[r2SCAN+rVV10] PuCl4F (I4/m): splitting between the top valence band and the next same-spin band = 0.02 eV
[r2SCAN+rVV10 shifted to the HSE06 gap] KGdZnS3 (Cmcm): refractive index along the a axis at 589 nm = 2.34, nb(589 nm) = 2.21, index of refraction along c at a wavelength of 589 nm = 2.34
[r2SCAN+rVV10] Sr4CaY3Te8 (R-3m): width of the photon-energy range with hyperbolic dispersion = 0.00 eV, interband ε2 averaged over 800–2500 nm = 2.3
[DFT-HSE06] RbNi(SO3)2 (R-3): highest Ni on-site moment magnitude within atom-centered spheres = 1.68 Bohr magnetons